* InAl2P2Sb (space group I-4m2): PBEsol formation energy -0.3 eV/atom
* K3F2Br (space group Immm): SG4 formation energy -2.3 eV/atom
* CsLiCdO2 (space group C2/m): LDA (remark: doubtful: it includes the strain energy of another functional's geometry) formation energy -1.6 eV/atom
* Sr2Zn4InGaGe2 (space group Amm2): r2SCAN formation energy -0.4 eV/atom
* BaNiBr6 (space group R-3m): PBEsol formation energy -1.1 eV/atom
* Mg2ZrRh4In (space group P4/mmm): r2SCAN formation energy -0.8 eV/atom
* Sb3AsS2Se4 (space group Cm): r2SCAN+D3(BJ) formation energy -0.2 eV/atom
* In5As4Sb (space group I-4m2): optB86b-vdW (remark: doubtful: it includes the strain energy of another functional's geometry) formation energy -0.1 eV/atom
* Rb2BaSrSb2 (space group P-4m2): LDA formation energy -0.7 eV/atom
* ZnSc2In (space group Cmcm): PBEsol formation energy -0.4 eV/atom
* K2PtS2 (space group Cmc21): r2SCAN+D3(BJ)-ATM+SOC formation energy -1.2 eV/atom
* Ga3AsSb2 (space group Imm2): PBEsol formation energy -0.2 eV/atom